DFT results

LAK on r2SCAN geometries gives a Ga atom (bonded to 4 O; 2.93 Å from the defect) at an O vacancy (charge 0; the missing O was bonded to 2 Ga and 1 Zn; nearest metals Ga at 1.3 Å, Zn at 1.8 Å, Ga at 2.4 Å, Ga at 2.9 Å and Zn at 3.5 Å) in amorphous Ga-Zn oxide (Ga:Zn = 5:1) (remark: such values missed their lab check; a learned potential made the glass) a ⁷¹Ga QCC (C_Q) of 32.4 MHz.

r2SCAN meta-GGA gives a Ga atom (with a share of the trapped electrons; neighbours O at 1.86, 1.89 and 1.90 Å; nearest metal In at 2.62 Å; 4.11 Å from the defect) at interstitial H (charge -1; as a hydroxyl; nearest metals Ga at 2.3 Å, Ga at 2.7 Å, Ga at 2.7 Å, Ga at 2.7 Å and In at 2.8 Å) in a-In-Ga-O (cation ratio In:Ga = 1:5) (remark: such values missed their lab check; a learned potential made the glass; metals trap two of the electrons, and in HSE06 such forms are almost never as stable as charge +1; includes a lasting rearrangement of the glass) a ⁷¹Ga QCC (C_Q) of 13.2 MHz and an EFG asymmetry parameter η of 0.82.

r2SCAN meta-GGA predicts that a Ga atom (bonded to 6 O; 3.75 Å from the defect) at an O vacancy holding two H (charge +2; as one H on metal and a hydroxyl; the missing O was bonded to 2 Ga and 1 Zn; nearest metals Ga at 1.9 Å, Ga at 1.9 Å, Ga at 2.9 Å, Zn at 3.0 Å and Zn at 3.3 Å) in a-Ga-Zn-O (cation ratio Ga:Zn = 1:2) (remark: such values missed their lab check; a learned potential made the glass) has a ⁷¹Ga QCC (C_Q) of -27.1 MHz and an EFG asymmetry parameter η of 0.52.

HSE06 on r2SCAN geometries predicts that a Ga atom (bonded to 4 O; 3.73 Å from the defect) at interstitial H (charge -1; as a hydroxyl; nearest metals Ga at 2.4 Å, Ga at 2.4 Å, Ga at 2.9 Å, Ga at 3.3 Å and Ga at 3.4 Å) in non-crystalline Ga2O3 (remark: such values missed their lab check; a learned potential made the glass; metals trap two of the electrons; includes a lasting rearrangement of the glass) has a ⁷¹Ga QCC (C_Q) of -8.4 MHz.